Compound	System	Method	Remark	Result
bond cleavage in SiF2CH3* yielding CH3* and SiF2* on a hexagonal MoSi2(10-11) surface terminated by Si atoms	-	RPBE//rev-vdW-DF2	not checked against measurements	reaction energy at infinite separation of the adsorbed species -0.17 eV
amorphous HfO2 with 6.7×10¹⁴ OH/cm²	reaction O-H* + HfI4 → O-HfI3* + HI at a full inhibitor layer of acetylacetone (enol) (bound by Hacac + OH* → C5H7O2* + H2O; 3.3 per nm²), 1.19 nm² cell	ωB97M-V//r2SCAN+rVV10	not checked against measurements; a surface atom is drawn up, over an unknown barrier; one patch of a glass that a learned potential made	reaction energy from the separated reactants to the adsorbed products -0.06 eV; reaction energy including product desorption, relative to the separated reactants 0.26 eV